Calculated properties

LDA predicts that KGeO6I (11-20) in P312, #149 (t_film = 10.1 Å) (remark: doubtful: it includes the strain energy of another functional's geometry) has a surface energy of 1.13 J/m².

MACE-MPA-0 (machine-learned potential) gives Rh2AgSn2 in P4/mbm, #127 (remark: without LO-TO splitting) a highest zone-center phonon of 211 cm⁻¹.

MACE-MPA-0+D3(BJ) (machine-learned potential) gives Sb6Se6TeS2 in Cm, #8 a formation energy of -0.29 eV per atom.

HSE06 predicts that V_Ba^{×} (site 2 of 3) in Ba3MgTaNbO9 in P3m1, #156 (30 atoms per supercell) has a calculated widest gap near the Fermi level of 3.114 eV, a calculated gap between filled and empty levels of 0.000 eV, a net spin moment of the cell of 2 μB and a largest spin moment on one atom of 0.452 μB.

r²SCAN gives a thin film exposing the (10-10) face of ZrNi2Si (about 10 Å thick, orientation given in the ordered crystal's axes, with palladium in place of the outermost nickel) a calculated band gap of 0.00 eV.

BEEF-vdW gives MnFe2Ni2 (0001) in R-3m, #166 (t_film = 4.0 Å) a density of states within about 0.2 eV of the Fermi level of 1.356 states/eV per atom, a spin polarisation near the Fermi level of -79.34 % and a largest spin moment on one atom of 3.573 μB.

PBEsol predicts that Nb4WSi3 (100) in I4/mcm, #140 (t_film = 9.9 Å) has a density of states within about 0.2 eV of the Fermi level of 0.742 states/eV per atom.

r2SCAN+D3(BJ) gives V_S^{×} (site 2 of 5) in ordered Hf0.8Zr0.2S2 in P-3m1, #164 (60 atoms per supercell) (remark: doubtful: the moment doesn't fit the electron count, so bands are partly filled on this k-mesh) a net spin moment of the cell of 1.192 μB and a largest spin moment on one atom of 0.110 μB.

r²SCAN predicts that MgNiAu6 in P4/mmm, #123 has a lattice constant a of 5.728 Å and a lattice constant c of 4.024 Å.

r²SCAN gives the (101) surface of V5Si3 in I4/mcm (6.3 Å film) a density of states within about 0.2 eV of the Fermi level of 0.835 states/eV per atom.

r²SCAN gives I_Se (next to 4 Mg) in Mg2HgZn2Se5 in I-4m2, #119 (sublattice concentration 1/25) a calculated widest gap near the Fermi level of 1.277 eV and a calculated gap between filled and empty levels of 0.000 eV.

PBEsol+DMFT predicts that TiAu2 in I4/mmm, #139 has a largest lasting moment of a d shell in the paramagnet of 0.421 μB and a largest instantaneous moment of a d shell of 1.687 μB.

r²SCAN predicts that Fe2Co2Ge in R-3m, #166 has a formation energy of -0.14 eV per atom.

HSE06 predicts that V_Sc^{×} in Sc2HfS4 in Cmmm, #65 (28 atoms per supercell) has a density of states within about 0.4 eV of the Fermi level of 0.277 states/eV per atom.

PBEsol gives Mn2Zn5 in C2/c, #15 (remark: not the ground state; without LO-TO splitting) a highest zone-center phonon of 248 cm⁻¹.

HSE06 gives ordered Sc0.75In0.25N (100) in Pmmn, #59 (t_film = 8.0 Å) a calculated smallest direct gap of 0.515 eV.